First-principles data

When clinopyroxene NaCrGe2O6 is calculated with r2SCAN+U, the average net Bader charge per Na atom is 0.89 e, the average net Bader charge per Cr atom is 1.93 e, the average net Bader charge per Ge atom is 2.50 e and the average net Bader charge per O atom is -1.30 e.

We ran r2SCAN+rVV10 on orthorhombic Tl2PdBr3F [Amm2, #38] and found that its average net Bader charge per Tl atom is 0.74 e, its average net Bader charge per Pd atom is 0.57 e, its average net Bader charge per Br atom is -0.44 e and its average net Bader charge per F atom is -0.73 e.

When orthorhombic BaMgAg2Au intermetallic [Imm2, #44] is calculated with DFT-r2SCAN, the average net Bader charge per Ba atom is 1.28 e, the average net Bader charge per Mg atom is 1.42 e, the average net Bader charge per Ag atom is -0.69 e and the average net Bader charge per Au atom is -1.33 e.

We ran DFT-r2SCAN on hexagonal SrCuOSe [P63mc, #186] and found that its average net Bader charge per Sr atom is 1.56 e, its average net Bader charge per Cu atom is 0.64 e, its average net Bader charge per O atom is -1.34 e and its average net Bader charge per Se atom is -0.86 e.